DFT results

DD-RSH-CAM run on 2H-WS2, C substituting for S finished: nearest-neighbour C–W distance, charge state 0 = 2.00 Å, magnitude of the C displacement from its lattice site for defect charge 0 = 0.59 Å, nearest-neighbour C–W distance, charge state -1 = 2.04 Å, magnitude of the C displacement from its lattice site for defect charge -1 = 0.51 Å